Computed values

SiMe3(NHSiMe3) adsorbed on Mo(110), with half a layer of O in threefold hollows (2×1) (coverage 0.89 per nm², intact) was studied in r2SCAN+rVV10, where its shortest bond from adsorbate H to surface Mo equals 2.55 Å, its largest change in C-H bond length on adsorption equals 0.012 Å and its largest change in Si-C bond length on adsorption equals 0.011 Å.